Computed values

Compound  Space group  Case  Method  Remark  Result
NbSi2 (niobium disilicide)  P6222  defect pair of H at an interstitial site and a Nb monovacancy  r2SCAN + defect scattering theory  not checked against measurements  Tr(Δρ_0)/(3c) (c → 0) 70.8 μΩ cm per at.%; residual resistivity increase per at.% of defects along [100], dilute limit 88.5 μΩ cm per at.%; dilute-limit defect resistivity per at.% for current along c 35.4 μΩ cm per at.%
Al8Mo3  C2/m  defect pair of N at an interstitial site and a Mo monovacancy, vacancy on the 4i Mo site, cell with β = 101°  r2SCAN + defect scattering theory  not checked against measurements; only the initial slope, as a whole at.% may add far less; may not be converged with the cell's size  Tr(Δρ_0)/(3c) (c → 0) 3800 μΩ cm per at.%; residual resistivity increase per at.% of defects along [100], dilute limit 3030 μΩ cm per at.%; specific residual resistivity along the b axis (dilute limit) 5900 μΩ cm per at.%; dilute-limit defect resistivity per at.% for current along c 2770 μΩ cm per at.%
Au (gold)  Fm-3m  defect pair of C at an interstitial site and a lattice vacancy  PBEsol + defect scattering theory  -  specific residual resistivity (dilute limit) 10.0 μΩ cm per at.%